Simulation summary

Crystal  Case  Theory  Remark  (0/−1) acceptor level below the conduction band [eV]  (0/−1) acceptor level above the valence band [eV]
interstitial oxygen in low-density amorphous InGaZnO4 (4.75 g/cm³)  at a site where it rests at charge 0 as a peroxide ion, with O bonded to Ga at 1.90 Å, In at 2.28 Å, and O bonded to Zn at 2.15 Å, In at 2.25 Å, In at 2.26 Å  DFT-r2SCAN  a learned potential made the glass; not checked against measurements, and a related check on crystals missed; a single hole may be bound too weakly; one site in one model  0.80  0.70